A15 Nb3Os [Pm-3n]; DFT-PBEsol; electronic density of states near the Fermi level (within about 0.2 eV) 0.659 states/eV per atom; shear modulus (VRH average) 96.51 GPa; E_Hill 255.9 GPa; elastic modulus C11 448.2 GPa; elastic modulus C12 143.7 GPa; elastic modulus C44 70.52 GPa